First-principles data

Compound & Functional & Remark & Forward activation barrier from the adsorbed reactant [eV] \\
\hline
elementary step HCOO* + * → HCO* + O* on Ru(10$\bar{1}$5) & r²SCAN+rVV10//rev-vdW-DF2 & the same calculation in rev-vdW-DF2 missed its lab check; a much lower path may exist & 1.16 \\
SiHCH3* dissociation to SiCH3* + H* at the (110) surface of molybdenum & r²SCAN+rVV10//rev-vdW-DF2 & the same calculation in rev-vdW-DF2 missed its lab check; the saddle is mainly another motion than the bond's breaking & 0.27 \\